When Sb segregated to a substitutional site at the Σ5 (210)[001] STGB in fcc Cu (one Sb atom per 0.14 nm² of boundary, pulled along its normal at 0 K with the lateral lattice held, 30-site bicrystal 3.6 Å across at its narrowest with boundaries 12 Å apart, strain counted from the clean bicrystal's length) is calculated with r2SCAN, the distance between the Cu-Cu neighbours that the load stretches most (at 0% strain) is 2.43 Å and the radius of the largest void, to the nearest nucleus (at 0% strain) is 2.2 Å.